Calculated properties

According to r2SCAN meta-GGA, Y₃AuZn₂AlGa₂ in Amm2, orthorhombic has a density of states within about 0.4 eV of the Fermi level of 0.428 states/eV per atom and an energy of mixing from Y3AuZn2Al3 and Y3AuZn2Ga3 in the P-62m structure of -3.704 meV/atom.
According to r2SCAN meta-GGA, Al substituting for Pt in CoPtCu2 in P4mm (1 in 8) has a density of states within about 0.4 eV of the Fermi level of 0.552 states/eV per atom, a spin polarisation near the Fermi level of -42.72 %, a net spin moment of the cell of 16.25 μB and a largest spin moment on one atom of 2.042 μB.
At the rVV10 level, ordered PtS₀.₂Se₀.₈Te in P3m1, trigonal shows a density of states within about 0.4 eV of the Fermi level of 0.408 states/eV per atom.
At the AM05 level, rock-salt ScS shows a density of states within about 0.4 eV of the Fermi level of 0.558 states/eV per atom.
According to r2SCAN meta-GGA, Cu substituting for Ni in ScNi6Si6 in P-31m (1 in 18) has a density of states within about 0.4 eV of the Fermi level of 0.464 states/eV per atom.
At the r²SCAN+SOC level, neutral interstitial B (Bᵢ) in Cu₂In in Fd3̄m, cubic (24-atom supercell) shows a density of states within about 0.4 eV of the Fermi level of 0.209 states/eV per atom.
According to r²SCAN+D3(BJ), ordered Hf₀.₂Zr₀.₈Se₁.₄Te₀.₆ in P3m1, trigonal has a density of states within about 0.4 eV of the Fermi level of 0.194 states/eV per atom.
At the HSE12s level, a Zr-for-Ti substitution (Zr_Ti) in TiNbCo₄Al₂ in P4̄m2, tetragonal (1/4 substitution) shows a density of states within about 0.4 eV of the Fermi level of 0.572 states/eV per atom.
At the r2SCAN meta-GGA level, Mg₄Sc₃TiRh₄Pt₄ in P4̄2m, tetragonal shows a density of states within about 0.4 eV of the Fermi level of 0.402 states/eV per atom.
At the r2SCAN meta-GGA level, neutral antisite Ta on the Nb sublattice (Ta_Nb) in ordered Ta₀.₅Nb₀.₅W₃ in Cmmm, orthorhombic (32-atom supercell) shows a density of states within about 0.4 eV of the Fermi level of 0.393 states/eV per atom.
At the HSE06 hybrid DFT level, HfAu₆In in C2/m, monoclinic shows a density of states within about 0.4 eV of the Fermi level of 0.189 states/eV per atom.
At the rVV10 level, neutral interstitial Se (Seᵢ) in TaW₃SSe₇ in Pm, monoclinic (24-atom supercell) (remark: doubtful: the cells may differ in a second way, such as a distortion that only some of them made, so their differences needn't come from the stated change) shows a density of states within about 0.4 eV of the Fermi level of 0.275 states/eV per atom.
At the HSE06 hybrid DFT level, neutral antisite Y on the Ni sublattice (Y_Ni) (next to 12 Ni, 1 Si and 1 Y) in YNi₁₁Si in C2/m, monoclinic (26-atom supercell) shows a density of states within about 0.4 eV of the Fermi level of 0.295 states/eV per atom, a spin polarisation near the Fermi level of -7.13 %, a net spin moment of the cell of 12.4 μB and a largest spin moment on one atom of 0.963 μB.
According to HSE06 hybrid DFT, L12 VPd₃ has a density of states within about 0.4 eV of the Fermi level of 0.767 states/eV per atom, a spin polarisation near the Fermi level of 35.80 % and a largest spin moment on one atom of 2.137 μB.
At the DFT (PBEsol) level, an As-for-N substitution (As_N) in TaMoN in P4/nmm, tetragonal (25% As substitution) shows a density of states within about 0.4 eV of the Fermi level of 0.429 states/eV per atom.
At the TM level, LaYOs₄ in F4̄3m, cubic shows a density of states within about 0.4 eV of the Fermi level of 1.103 states/eV per atom.
According to r2SCAN meta-GGA, a Mn-for-W substitution (Mn_W) (next to 3 Mo, 4 Ta and 7 W) in Ta₂W₄Mo in R3̄m, rhombohedral (1/16 substitution) has a density of states within about 0.4 eV of the Fermi level of 0.394 states/eV per atom.
At the HSE03 level, neutral antisite Ru on the Ti sublattice (Ru_Ti) (next to 1 Al, 8 Ru and 5 Ti) in Ti₅Ru₈Al₃ in P2/m, monoclinic (32-atom supercell) shows a density of states within about 0.4 eV of the Fermi level of 0.389 states/eV per atom.
According to r²SCAN+rVV10, Ba2CaMg3 in P4/mmm has a density of states within about 0.4 eV of the Fermi level of 0.886 states/eV per atom.
According to r²SCAN+SOC, a neutral C vacancy (Vac_C) (next to 1 Mo, 4 Ti and 1 V) in Ti₆VMoC₄ in R3m, rhombohedral (24-atom supercell) has a density of states within about 0.4 eV of the Fermi level of 0.730 states/eV per atom.
At the r2SCAN meta-GGA level, a Ta-for-Nb substitution (Ta_Nb) (next to 2 Mo, 4 Nb and 2 W) in Nb₂WMo₄ in Fmm2, orthorhombic (25% Ta substitution) shows a density of states within about 0.4 eV of the Fermi level of 0.561 states/eV per atom.
According to DFT-LDA, a neutral Fe vacancy (V_Fe) in TiFeSi in Pnma, orthorhombic (24-atom supercell) has a density of states within about 0.4 eV of the Fermi level of 0.701 states/eV per atom.
According to r2SCAN meta-GGA, a neutral Pd vacancy (site 2 of 4) in Ca2Pd9Bi in P4/mmm (24-atom cell) has a density of states within about 0.4 eV of the Fermi level of 0.537 states/eV per atom.
According to DFT (PBEsol), Se substituting for I in Cs2TaI6 in Fm-3m (1 in 24) has a density of states within about 0.4 eV of the Fermi level of 0.622 states/eV per atom.
According to r2SCAN meta-GGA, a neutral O vacancy (V_O) in Sc₃InO in Pm3̄m, cubic (35-atom supercell) has a density of states within about 0.4 eV of the Fermi level of 0.757 states/eV per atom.
At the vdW-DF level, neutral interstitial N (Nᵢ) in Ba₃In₃Ga₂ in P6₃/mmc, hexagonal (32-atom supercell) shows a density of states within about 0.4 eV of the Fermi level of 0.495 states/eV per atom.
At the OFR2 level, a neutral Sn vacancy (V_Sn) (next to 4 Si) in Sn₂Si₉C in P3m1, trigonal (36-atom supercell) shows a density of states within about 0.4 eV of the Fermi level of 0.169 states/eV per atom.
At the optB86b-vdW level, full-Heusler TiRu₂Si shows a density of states within about 0.4 eV of the Fermi level of 0.068 states/eV per atom.
According to r2SCAN meta-GGA, Al₄Zr₂C₅ in C2/m, monoclinic has a density of states within about 0.4 eV of the Fermi level of 0.154 states/eV per atom.
At the PBEsol+SOC level, IrAu₈ in I4/mmm, tetragonal shows a density of states within about 0.4 eV of the Fermi level of 0.579 states/eV per atom.
According to mBEEF, a neutral La vacancy (V_La) in LaMn₂Al₂C in P4/mmm, tetragonal (24-atom supercell) has a density of states within about 0.4 eV of the Fermi level of 0.573 states/eV per atom, a spin polarisation near the Fermi level of 9.49 % and a largest spin moment on one atom of 2.752 μB.
At the BEEF-vdW level, Ca2Pt2SiGe in P21 shows a density of states within about 0.4 eV of the Fermi level of 0.318 states/eV per atom and an energy of mixing from CaPtSi and CaPtGe in the P213 structure of -3.106 meV/atom.